GeN$_4$Si$_2$ (R3m) (uniaxial [1$\bar{1}$00] strain of +1.2%) was studied in PBE, where its lattice parameter along the a axis equals 5.681 Å, its lattice constant c equals 13.86 Å, its density ρ equals 4.792 g/cm^3, its mean nearest-neighbour (NN) spacing equals 1.868 Å, its minimum distance from N to its nearest neighbors equals 1.815 Å and its maximum first-shell N–neighbour separation r$_{max}$ equals 2.002 Å.
WReS2Te2 (Pmn21, No. 31) was studied in r2SCAN+D3(BJ), where its mean atomic volume equals 21.6 A^3/atom.